DFT results

compound; system; functional; remark; Ns↑ − Ns↓ in the atom's PAW sphere [electrons]
underdense amorphous InGaZnO4 of density 5.24 g/cm³; "H atom (neighbours Zn at 1.62 Å (which has 4 O), In at 2.23 Å (4 O); nearest O at 2.76 and 2.97 Å) at an O vacancy holding one H (charge 0; as H on metal; the missing O was bonded to 1 In, 1 Ga and 1 Zn; nearest metals Zn at 1.9 Å, In at 2.3 Å, Ga at 3.2 Å, In at 3.7 Å and In at 3.8 Å)"; HSE06 on r2SCAN geometries; "a learned potential made the glass; it may ionize in a larger cell; this form is never the stable one in HSE06"; 0.006